Simulation summary

RuCu4Zn5 (Pmmm) / DFT (r2SCAN) / plasma frequency: 5.68 eV / rms Fermi velocity: 8.09 ×10⁵ m/s / resistivity times mean free path: 13.4 ×10⁻¹⁶ Ω m² / lowest plasma frequency: 4.40 eV / highest plasma frequency: 6.67 eV / resistivity times mean free path along best axis: 10.1 ×10⁻¹⁶ Ω m²
Y3Pt2 (P-3m1) / DFT (r2SCAN) / plasma frequency: 3.84 eV / rms Fermi velocity: 5.59 ×10⁵ m/s / resistivity times mean free path: 19.1 ×10⁻¹⁶ Ω m² / lowest plasma frequency: 3.78 eV / highest plasma frequency: 3.96 eV / resistivity times mean free path along best axis: 18.3 ×10⁻¹⁶ Ω m²
SrSb2F12 (P-1) / r2SCAN+rVV10 / quadrupole coupling size (Sb): 46.8 MHz / highest NQR line (Sb): 13.2 MHz
HfZrRu2 (Fm-3m) / DFT (r2SCAN) / states at Fermi level with spin-orbit coupling: 0.19 per eV per atom / cohesive energy with spin-orbit coupling: 6.75 eV/atom
K2CaNpF8 (I-4m2) / DFT (r2SCAN) / volume: 15.6 Å³ per atom
Li2V6O15 (C2/m) / hybrid DFT (HSE06) / calculated band gap: 0.00 eV
TiFe2Ir (F-43m) / DFT (r2SCAN) / nearest neighbours (Fe–Fe): 2.59 Å / nearest neighbours (Ti–Fe): 2.59 Å / nearest neighbours (Ti–Ir): 2.59 Å
Sr2PdAg3Ga4 (P-4m2) / DFT (r2SCAN) / colour CIELAB (L*): 89 / colour CIELAB (a*): -2 / colour CIELAB (b*): 7 / colour CIELAB (C*): 7
KF·4H2O (P2_1/c) / r2SCAN+rVV10 / mean electron mass: 0.58 electron masses
La2Y2CBi2 (I4/mmm) / r2SCAN+rVV10 / unscreened plasma energy of free electrons: 2.67 eV / least unscreened plasma energy over polarisations: 2.41 eV / lowest plasmon: 11.18 eV / sunlight absorbed by an opaque piece: 60 % / daylight through a 10 nm film: 40 % / width of hyperbolic range: 0.00 eV
Ca5Zn2In (I4/mcm) / DFT (r2SCAN) / energy of formation: -0.32 eV per atom
Pb2ZnF6 (P42/ncm) / DFT (r2SCAN) / distance to the next valence band: 0.00 eV